{"formula": "Al solute at the Σ11 (332)/[1-10] symmetrical tilt grain boundary of bcc Mo", "case": "on a Mo site at a distance of 0.7 Å from the grain boundary plane, 1 solute atom per 0.93 nm² of boundary", "xc": "r2SCAN", "remark": "this method missed its lab check", "segregation energy from a substitutional site in bulk Mo (negative if bound) [eV]": -0.19}